Simulation summary

Q: What does PET-OMAD-S (machine-learned potential) give for NaTl-type lithium aluminide (uniaxially strained by +3% along [001], zero transverse strain)?
A: The strain energy Es is 2.798 meV/atom and the longitudinal stress in uniaxial tension (+) or compression (−) is 1.837 GPa.

Task: estimate the PET-MAD-S 1.6 (machine-learned potential) result for orthorhombic SnGe3O8 (Cmmm) (-4.5% [001] uniaxial strain).
Answer: strain energy Es 28.95 meV/atom and longitudinal stress in uniaxial tension (+) or compression (−) -21.32 GPa

Task: estimate the GGA-PBEsol result for hexagonal CaCu5 (P6/mmm) (+1% biaxial strain parallel to (0001)) (remark: doubtful).
Answer: strain energy Es 0.956 meV/atom

Task: estimate the GFN1-xTB (tight binding) result for orthorhombic SiSn (Imm2) (+2.4% biaxial strain parallel to (001)).
Answer: strain energy Es 7.423 meV/atom and mean in-plane normal stress in the tension-positive convention 1.820 GPa

Q: What does DFT-LDA give for rhombohedral Hf2Zr2Ti3N7 (R3m) (biaxially strained by +1.5% in the (0001) plane, cell otherwise fixed) (remark: doubtful)?
A: The strain energy Es is 9.330 meV/atom.

Task: estimate the GGA-PBE result for cubic Mg2AuAg (Fm-3m) (+3% biaxial strain parallel to (111)) (remark: doubtful).
Answer: strain energy Es 13.96 meV/atom

Q: What does r2SCAN+D3(BJ) give for tetragonal mercury monobromide (I4/mmm) (+0.8% [100] uniaxial strain)?
A: The strain energy Es is 0.008 meV/atom and the longitudinal stress in uniaxial tension (+) or compression (−) is 0.018 GPa.

Q: What does GGA-PBEsol give for rock-salt lithium bromide (shear strain of +1.8% between the [001] and [110] directions)?
A: The strain energy Es is 0.394 meV/atom and the shear stress is 0.355 GPa.